Calculated properties

compound, system, method, remark, quadrupole coupling constant C_Q of ¹¹⁵In [MHz]
amorphous InGaZnO4 quenched at 3 K/ps, "In atom (bonded to 6 O at 2.12 to 2.49 Å), defect-free, melt-quenched sample 4", HSE06 on r2SCAN geometries, "such values missed their lab check, which had only other elements; a learned potential made the glass; the sign means little, as η is near 1", -150